Computed values

Nb segregant at the Σ11 (113)[1-10] STGB in fcc Rh (solute at the most compressed Rh site of the GB, 1 atom per 0.84 nm²) was studied in DFT-r2SCAN (remark: this method missed its lab check), where its E_seg vs. substitutional solute in bulk Rh (E_seg < 0: segregation favored) equals 0.04 eV.
Ti-doped Rh(111)/bcc Ta(110) coincidence interface (solute on the most open Rh site, 0.75 nm² per solute atom, 6:5 surface-cell match, 19.5° rotation, Ta strain -0.4% and -2.4%) was studied in DFT-r2SCAN (remark: not checked against measurements; an idealized interface, with no sites tried inside the Ta), where its E_seg vs. substitutional solute in bulk Rh (E_seg < 0: segregation favored) equals 1.17 eV.